DFT results

Formula	Case	Method	Remark	A_iso(⁶⁹Ga) [MHz]	Dipolar hyperfine coupling T(⁶⁹Ga) (A∥ = A_iso + 2T) [MHz]
alpha-gallium nitride	Nb dopant on a Ga site (Nb(Ga)), charge 0, spin 1, about C3v symmetry, nucleus: Ga with 4 N at 1.93 to 1.96 Å, 3.32 Å from the atom with the most spin, mean of 3 alike	DD-PBE0 on HSE06 geometries	the isotropic part lacks core polarization	37.6	1.55